DFT results

Crystal & Space group & System & Functional & Result & measured \\
\hline
τ-MnAl & P4/mmm & -2.4% biaxial strain in the (110) plane & HSE & density of states within about 0.2 eV of the Fermi level 0.330 states/eV per atom; spin polarisation near the Fermi level -43.59 %; largest spin moment on one atom 3.851 μB & unstrained MnAl (τ, P4/mmm): ordered moment 1.94 μB (for Mn) \\
ordered Al$_{0.75}$Ga$_{0.25}$O & P1 & +2.4% uniaxial deformation along [001], cell otherwise fixed & HSE12 & calculated smallest direct gap 3.864 eV & - \\